Q: What does DFT-PBEsol give for wurtzite GaN doped with 8.33% La on the cation sites ((0001) film at -3% biaxial strain, one quasi-random Ga44La4N48 cell, uniform polarization reversal through the layered hexagonal structure) (remark: not checked against measurements)?
A: The switching barrier is 528.9 meV per formula unit, the energy of the reversed state relative to the start, with the dopants left in place is 0.5 meV per formula unit and the spontaneous polarization (half the charge switched along c) is 139.3 μC/cm².

Q: What does transition-state theory on rev-vdW-DF2//r2SCAN+rVV10 give for the reaction Mo(CO)6 → Mo(CO)5* + CO on NH2/NH-terminated amorphous Si3N4 (4.3 NH2/nm², 4.3 NH/nm²) (1.16 nm² cell, gas at 10 Pa) (remark: this method missed its lab check on sticking probabilities; its edge-sharing tetrahedra may be unusually reactive; one patch of a glass that a learned potential made; the slab has a lower form)?
A: The Arrhenius activation energy of the reaction from the adsorbed state (250 °C) is 1.06 eV, the log10 of the rate constant of the reaction from the adsorbed state in s⁻¹ (250 °C) is 2.4, the log10 of the reverse rate constant in s⁻¹ (250 °C) is 3.3 and the log10 of the reaction probability per collision (250 °C) is -11.5.

Task: estimate the r2SCAN+rVV10 result for the (100) surface of antipolar orthorhombic (Pbca) ZrO2 (long axis a, with water at a chemical potential of -1.0 eV from a free molecule's energy at 0 K, lowest termination found) (remark: not checked against measurements).
Answer: water coverage 7.5 H2O per nm²

Task: estimate the optB88-vdW//rev-vdW-DF2 result for the reaction CH3C(O)O* + O* → CH2C(O)O* + OH* on Ir(111) (remark: not checked against measurements).
Answer: reaction energy (each species adsorbed separately) 0.74 eV

Task: estimate the r2SCAN-D4/SMD//B3LYP-D4 result for the aqueous cleavage of the Zr-N bond of Zr(OH)3-NHZr(OH)3 (a cluster model of the oxidised surface of a nitride of Zr) by HF (3 further explicit waters, etchant at 1 mol/L, a path on which the metal first binds the new group) (remark: this method missed its lab check; no saddle was found, so a constrained structure stands in for it; includes the metal's uptake of water; the metal may hold too few waters; forms with a further bridge, which can be much lower, were left out).
Answer: Gibbs energy of the second transition state relative to the separated reactants (Zr-N breaks, 25 °C) -121.4 kJ/mol

Task: estimate the HSE06 on r2SCAN geometries result for an O atom (bonded to 1 In and 2 Ga; 3.00 Å from the defect) at an O vacancy holding one H (charge +1; as H on metal; the missing O was bonded to 2 In and 1 Ga; nearest metals Ga at 1.9 Å, In at 2.1 Å, In at 2.7 Å, In at 3.5 Å and In at 3.6 Å) in amorphous InGaZnO4 (remark: such values missed their lab check; a learned potential made the glass).
Answer: quadrupole coupling C_Q of ¹⁷O 5.06 MHz

Task: estimate the B2GP-PLYP-D3(BJ)//ωB97X-D3(BJ) result for the gas-phase ion-pair formation e⁻ + ScCl2(NEtMe) → ScCl(NEtMe)⁺ + Cl⁻ + e⁻ (remark: not checked against measurements).
Answer: thermochemical threshold energy at 0 K 7.57 eV

Task: estimate the RPBE//rev-vdW-DF2 result for the dissociation AlBr* → Al* + Br* on Al/Sc-terminated Al3Sc(111) (remark: this method puts whole depositions too far uphill).
Answer: reaction energy (each species adsorbed separately) 0.17 eV

Q: What does DD-r2SCAN give for hydrogen at an interstitial site adjacent to a carbon antisite on the silicon site in 4H-SiC (in its lowest form at each charge) (remark: not checked against measurements)?
A: The relaxation volume (charge -1, Fermi level at the valence band top) is -0.9 Å³, the relaxation volume (charge -1, Fermi level at the conduction band bottom) is -1.4 Å³, the slope of the formation energy with tensile biaxial strain in the (001) plane (charge -1, Fermi level at the valence band top) is -31 meV/%, the slope of the formation energy with tensile strain under uniaxial stress along [100] (charge -1, Fermi level at the valence band top, minimum over orientations) is -71 meV/% and the slope of the formation energy with tensile strain under uniaxial stress along [100] (charge -1, Fermi level at the valence band top, maximum over orientations) is 105 meV/%.

Task: estimate the HSE06 on r2SCAN geometries result for an O atom (bonded to 2 In and 1 Ga at 1.85 to 2.09 Å) in amorphous 1:3:2 indium-gallium-zinc oxide (defect-free, quenched sample 4) (remark: such values missed their lab check; a learned potential made the glass).
Answer: quadrupole coupling C_Q of ¹⁷O 4.59 MHz

Task: estimate the ωB97M-V//ωB97X-D3(BJ) result for the gas-phase reaction MoH2Cp2 + HOSiH2OSiH2OH → MoH(OSiH2OSiH2OH)Cp2 + H2 (second reactant: a molecular model of a pair of neighbouring silanols; surface modeled: silica) (remark: not checked against measurements).
Answer: reaction enthalpy at 298 K -16.0 kJ/mol, Gibbs energy of reaction at 100 °C and 1 bar 13.5 kJ/mol, Gibbs energy of reaction at 200 °C and 1 bar 22.0 kJ/mol, Gibbs energy of reaction at 300 °C and 1 bar 30.3 kJ/mol and Gibbs energy of reaction at 400 °C and 1 bar 38.6 kJ/mol

Task: estimate the r2SCAN on r2SCAN+rVV10 geometries result for a C atom (in CF2; bonded to 2 F, and to Si and Co of the surface) of reacted CF3 (split into CF2 (on Co and Si) and F (on Si)) on adsorbate-free CoSi2(111) cut to expose an intact Si-Co-Si sandwich layer (coverage 0.91 per nm²) (remark: other products may be lower).
Answer: Bader charge of C (ground state) 0.56 e, Bader charge of C (with the core hole, counting its charge) 0.01 e and adsorbate's gain of Bader electrons with the core hole (which overstates the charge transfer) 0.94